Simulation summary

When Fm-3m TiN(100) deposited on F-43m ZnS(110) is calculated with r²SCAN+rVV10 (remark: this method failed a lab check: work of separation), the work of separation W_sep is 0.62 J/m^2. We ran r²SCAN on IrSn2 on ZnO(000-1) and found that its interface energy is 1.26 J/m^2. We ran r²SCAN+rVV10 with HSE06 band edges on R-3m YOF(0001) on top of R-3m Bi2Te2Se(0001) and found that its barrier height for holes going from YOF to Bi2Te2Se is -2.35 eV. When 6H-SiC(0001) covered by ScP is calculated with r²SCAN with HSE06 band edges (remark: this method failed its lab check), the ΦBn is 1.18 eV and the ΦBp is 1.73 eV. We ran r²SCAN with hybrid band edges on amorphous Zr0.6La0.4O1.8 on 4H-SiC (remark: a learned potential made the glass; this method failed a lab check: barrier for electrons) and found that its electron barrier height is 0.223 eV. We ran r²SCAN on (212)-oriented NiSi contact on (001)-oriented silicon, with bismuth substituted for silicon at the interface (areal density 1.69 × 10¹⁴ cm⁻²) (remark: a lone dopant may differ; an idealized interface; this method failed its lab check) and found that its Schottky barrier height for electrons, φBn is 0.39 eV and its p-type SBH is 0.39 eV. When Fm-3m Co(111) deposited on Fm-3m ThP(100) is calculated with r²SCAN+rVV10, the work of separation W_sep is 2.68 J/m^2, the closest atomic contact across the interface is 2.39 angstrom and the work function difference (Co minus ThP) is 2.35 eV. When GaN covered by a-Al0.9Zr0.1O1.13N0.28 is calculated with r²SCAN with hybrid band edges (remark: a learned potential made the glass; this method failed a lab check: barrier for electrons), the electron barrier height is 2.04 eV.